Formula  Space group  Functional  Result
Mn3Mg2O8  P6_3mc  r2SCAN+U  saturation magnetization 0.79 T
Sr6P3S  P2_1/c  r2SCAN+rVV10  saturation magnetization 0.036 T; spin polarization P at the Fermi energy 91 %
C4H7CuNO5  P2_1/c  r2SCAN+rVV10  saturation magnetization 0.072 T
chalconatronite (Na2Cu(CO3)2·3H2O)  -  r2SCAN+rVV10  saturation magnetization 0.060 T
GaCoY2  Amm2  r2SCAN  saturation magnetization 0.099 T; spin polarization P at the Fermi energy -14 %
NpLiRbCl6  P-31c  r2SCAN+rVV10  saturation magnetization 0.13 T
Ti3Mn5Ca5Sr3O24  P1  r2SCAN+U  saturation magnetization 0.080 T
Eu2YTaO7  Cmcm  r2SCAN  saturation magnetization 0.94 T
K2Ba2NpO6  C2/m  r2SCAN  saturation magnetization 0.050 T
Fe8MnY3  R3m  r2SCAN  saturation magnetization 1.28 T; spin polarization P at the Fermi energy -73 %
Cr4MnZnTe8  F-43m  r2SCAN+rVV10  saturation magnetization 0.53 T
AmLiSe2  R-3m  r2SCAN  saturation magnetization 0.72 T; spin polarization P at the Fermi energy 100 %
MnTi3P6O24  R3  r2SCAN+U  saturation magnetization 0.13 T; spin polarization P at the Fermi energy -97 %
IrK6F12  R-3  r2SCAN  saturation magnetization 0.088 T; spin polarization P at the Fermi energy -100 %
Ba6Cu2Zn  Immm  r2SCAN  saturation magnetization 0.002 T; spin polarization P at the Fermi energy -27 %
V2MnIr3  Cmmm  r2SCAN  saturation magnetization 0.18 T; spin polarization P at the Fermi energy -25 %